Crystal, Functional, Shortest adatom–Cu bond length at the saddle point of the hop with the lowest activation energy [Å], "Height h at the TS of the most favorable hop, above the top atom of the clean surface [Å]", Atoms-in-molecules (AIM) charge at the saddle point of the minimum-barrier hop [e], Adatom spin moment magnitude (Hirshfeld) at the lowest-barrier hopping saddle point [Bohr magnetons]
single Al adatom on Cu(100) with both in-plane lattice constants reduced by 1.5%, r²SCAN+rVV10, 2.33, 1.90, 0.81, 0.00